First-principles data

Formula, Space group, System, Functional, "Component of the lattice thermal conductivity tensor along c at 300 K (DFT-HSE06, BTE) [W/m-K]"
olivine GeMg2O4, -, temperature: 300, HSE06, 8.54
Se3SrZr, No. 62, temperature: 300, HSE06, 0.82
InS, No. 58, temperature: 300, HSE06, 9.73
CdCsSe3Y, No. 63, temperature: 300, HSE06, 0.89
BaCu2O2, No. 141, temperature: 300, HSE06, 1.81
HgMgO4Zn2, No. 121, temperature: 300, HSE06, 4.66
hexagonal Cs2F6GaNa, -, temperature: 300, HSE06, 0.81
chalcopyrite As2MgSi, No. 122, temperature: 300, HSE06, 19.94
CaNb2O4, No. 57, temperature: 300, HSE06, 31.98
CuInMg2Se4, No. 121, temperature: 300, HSE06, 5.72
LaO6Rb3Sb2, No. 164, temperature: 300, HSE06, 0.76
CaCdZn2Se4, I-42m, temperature: 300, HSE06, 3.04
Cu2S3SiTeZn, No. 8, temperature: 300, HSE06, 4.73
chalcopyrite AgAlSe2, No. 122, temperature: 300, HSE06, 1.02
LuInO3, P63cm, temperature: 300, HSE06, 9.62
As4Be2PbSi, No. 82, temperature: 300, HSE06, 21.66
monoclinic O3W, No. 14, temperature: 300, HSE06, 7.68
Pd2Se3Tl, No. 164, temperature: 300, HSE06, 0.21
Nb2O8ZnZr, No. 15, "temperature: 300, grain: 20", HSE06, 4.31
Y3GaO6, R-3, temperature: 300, HSE06, 7.28
tetragonal Ge2O7Y2, -, temperature: 300, HSE06, 5.01
cristobalite-type AsBO4, -, temperature: 300, HSE06, 33.91
Ba2O16Zr7, No. 148, temperature: 300, HSE06, 5.69
ordered Mg0.5Zn0.5S, No. 33, temperature: 300, HSE06, 13.65